{"compound": "rubidium actinium selenide (RbAcSe2)", "space_group": "P6_3/mmc", "method": "r2SCAN meta-GGA", "total (electronic + ionic) dielectric constant": 10.7}
{"compound": "titanium ruthenium antimonide (TiRu2Sb)", "space_group": "P4/mmm", "method": "DFT (PBEsol)", "remark": "without LO-TO splitting", "highest Γ-point phonon frequency [cm⁻¹]": 235}
{"compound": "niobium molybdenum silicide (NbMo4Si)", "space_group": "Amm2", "method": "vdW-DF3-opt1", "electronic DOS in a window of about ±0.4 eV centered on the Fermi energy [states/eV per atom]": 0.782, "energy relative to the composition-weighted average of Nb5Si and Mo5Si in their Cmmm forms [meV/atom]": -25.70}
{"compound": "intermetallic Sc3AuIn2Al3", "space_group": "P-62m", "method": "HSE06 hybrid DFT", "theoretical bandgap [eV]": 0.00}
{"compound": "BaRhCoP2", "space_group": "I-4m2", "method": "DFT-LDA", "volume [A^3/atom]": 17.8}
{"compound": "CoB", "space_group": "Cmcm", "measured": "CoB (Pnma): band gap = 0 eV (a metal, no gap)", "method": "SCAN+rVV10", "theoretical bandgap [eV]": 0.00}
{"compound": "magnesium cadmium platinum oxide (MgCdPt2O6)", "space_group": "R3", "method": "AM05", "remark": "doubtful", "mean electronic dielectric constant ε_∞": 11.16, "directionally averaged long-wavelength refractive index": 3.341}
{"compound": "lanthanum cobalt rhodium silicide (La2CoRhSi6)", "space_group": "Amm2", "method": "TASK", "electronic DOS in a window of about ±0.4 eV centered on the Fermi energy [states/eV per atom]": 0.307}
{"compound": "Zn5Se2Te3", "space_group": "I-4m2", "method": "DFT (PBEsol)", "lowest zone-center optical phonon frequency (negative if imaginary) [cm⁻¹]": 43.23}
{"compound": "MgBe2SeS2", "space_group": "Cc", "system": "+2.4% [001] uniaxial strain", "method": "r²SCAN+D4", "E(ε) − E(0) [meV/atom]": 3.272, "stress along the uniaxial loading direction (positive for tension) [GPa]": 2.487}
{"compound": "Ti3Ta3C4N2", "space_group": "P4mm", "method": "PET-OMAD-S (machine-learned potential)", "volume [A^3/atom]": 10.3}
{"compound": "intermetallic MoMn2Al", "space_group": "Fm-3m", "system": "ε_biax = -4.5% in the (001) plane", "method": "rVV10", "electronic DOS in a window of about ±0.2 eV centered on the Fermi energy [states/eV per atom]": 0.829, "mean magnitude of the group velocity on the Fermi surface [10⁵ m/s]": 2.291, "spin polarisation of the electronic states near the Fermi level [%]": -65.44, "largest single-site spin moment (m_max) [μB]": 0.621, "E(ε) − E(0) [meV/atom]": 59.66, "mean in-plane normal stress in the tension-positive convention [GPa]": -16.22}
{"compound": "intermetallic Ba2Zn3", "space_group": "R-3m", "method": "r²SCAN+SOC", "electronic DOS in a window of about ±0.2 eV centered on the Fermi energy [states/eV per atom]": 1.077}
{"compound": "TiRhAg2", "space_group": "I4/mmm", "method": "DFT-LDA", "volume [A^3/atom]": 14.9}
{"compound": "L12 NbIr3", "system": "+2% [111] uniaxial strain", "method": "HSE06 hybrid DFT", "lowest zone-center optical phonon frequency (negative if imaginary) [cm⁻¹]": 129.8}
{"compound": "Rb2AuCl", "space_group": "Cmcm", "method": "PET-OMAD-S (machine-learned potential)", "remark": "without LO-TO splitting", "highest Γ-point phonon frequency [cm⁻¹]": 142}
{"compound": "strontium lanthanum hafnium oxide (SrLa2HfO6)", "space_group": "R3", "method": "r2SCAN meta-GGA", "total (electronic + ionic) dielectric constant": 18.7}
{"compound": "Pb3SnSeTe3", "space_group": "P4/mmm", "system": "+1% biaxial strain in the (001) plane", "method": "r2SCAN meta-GGA", "a-axis lattice constant [Å]": 4.579, "c-axis length [Å]": 12.82, "density [g/cc]": 7.429, "average nearest-neighbour interatomic distance [Å]": 3.165, "d_min(Te–first shell) [Å]": 3.177, "longest Te bond length in the first coordination shell [Å]": 3.300}
{"compound": "Pb3S2BrCl", "space_group": "Cm", "method": "r²SCAN-L", "remark": "doubtful: it includes the strain energy of another functional's geometry", "ΔH_f [eV per atom]": -0.92}
{"compound": "MgZrIrCo", "space_group": "F-43m", "system": "-1.5% biaxial strain in the (110) plane", "method": "r2SCAN meta-GGA", "electronic DOS in a window of about ±0.2 eV centered on the Fermi energy [states/eV per atom]": 0.262, "mean magnitude of the group velocity on the Fermi surface [10⁵ m/s]": 3.378, "E(ε) − E(0) [meV/atom]": 7.222, "mean in-plane normal stress in the tension-positive convention [GPa]": -5.069}
{"compound": "intermetallic Rh2Co3Ni", "space_group": "C2/m", "system": "+2% strain along the [001] axis, no transverse cell relaxation", "method": "DFT (PBEsol)", "remark": "without LO-TO splitting", "highest Γ-point phonon frequency [cm⁻¹]": 266}
{"compound": "intermetallic HfAgCu4", "space_group": "F-43m", "method": "r²SCAN+SOC", "ΔH_f [eV per atom]": -0.15}
{"compound": "MoAs", "space_group": "P-6m2", "system": "-2% uniaxial strain along [0001]", "method": "r2SCAN meta-GGA", "a-axis lattice constant [Å]": 3.374, "c-axis length [Å]": 3.257, "density [g/cc]": 8.836, "average nearest-neighbour interatomic distance [Å]": 2.539, "d_min(As–first shell) [Å]": 2.539, "longest As bond length in the first coordination shell [Å]": 2.539}
{"compound": "SiC", "space_group": "C2/m", "method": "DFT-LDA", "lowest zone-center optical phonon frequency (negative if imaginary) [cm⁻¹]": 215.9}
{"compound": "Ge2BiSbSe5", "space_group": "Cm", "system": "-1% [100] uniaxial strain", "method": "DFT (PBEsol)", "volume [A^3/atom]": 25.7}
{"compound": "YGeS", "space_group": "P4/nmm", "method": "PET-MAD-S 1.6 (machine-learned potential)", "elastic constant C44 [GPa]": 45.16, "VRH Poisson's ratio": 0.231, "polycrystalline longitudinal elastic wave velocity v_l [km/s]": 5.585, "transverse elastic wave velocity in the polycrystal [km/s]": 3.304, "Debye temperature (elastic) [K]": 395.5}
{"compound": "calcium strontium zinc nitride (CaSrZnN2)", "space_group": "I4mm", "method": "DFT (PBEsol)", "Hill shear modulus [GPa]": 40.61, "Young's modulus E in the Hill approximation [GPa]": 103.8, "elastic constant C11 [GPa]": 136.6, "elastic constant C12 [GPa]": 34.35, "elastic constant C13 [GPa]": 43.12}
{"compound": "intermetallic ZrRuNiIn", "space_group": "F-43m", "method": "DFT (PBEsol)", "bulk modulus [GPa]": 175}
{"compound": "Ga2AlB2Sb5", "space_group": "Cm", "method": "r2SCAN meta-GGA", "lowest zone-center optical phonon frequency (negative if imaginary) [cm⁻¹]": 49.34}
{"compound": "intermetallic MgLa2Y", "space_group": "P4/mmm", "method": "HSE06 hybrid DFT", "ΔH_f [eV per atom]": -0.01}
{"compound": "La4N2S2Se", "space_group": "C2/m", "method": "DFT (PBEsol)", "ΔH_f [eV per atom]": -1.91}
{"compound": "aluminum indium gallium arsenide (Al2InGa2As5)", "space_group": "Cm", "method": "r2SCAN meta-GGA", "theoretical bandgap [eV]": 1.21}